Simulation summary

When copper antimonide (Cu5Sb2) (Ibam, orthorhombic) is calculated with r2SCAN meta-GGA, the position of the reflectivity dip is 720 nm and the reflectance at the dip is 54 %.
We ran r2SCAN meta-GGA on the Ca-Pt-Ag-Au compound Ca4PtAgAu2 (R-3m, rhombohedral) and found that its position of the reflectivity dip is 670 nm and its reflectance at the dip is 51 %.